Calculated properties

Crystal & Case & Theory & Remark & Electronic adsorption energy ΔE$_{ads}$, exothermic negative [eV] \\
\hline
AlCl₃ on Ge(100)-(2×1) where every dimer carries one SH on one atom and one H on the other, the SH always on the same side of the row & 0.78 intact molecules per nm² & ωB97M-V//r²SCAN+rVV10 & not checked against measurements; counts from the monomer, though the vapour can be largely dimers & -1.29 \\